Calculated properties

| Compound | Symmetry | Functional | Main component Vzz of the EFG tensor at Na [×10²¹ V/m²] | Na-site field-gradient asymmetry parameter | Magnitude of CQ(Na) [MHz] | Highest Na NQR frequency [MHz] | Main component Vzz of the EFG tensor at Bi [×10²¹ V/m²] | Bi-site field-gradient asymmetry parameter |
|---|---|---|---|---|---|---|---|---|
| NaBi2NbO6 | P21/c | r²SCAN | 0.61 | 0.73 | 1.55 | 0.838 | 19.9 | 0.36 |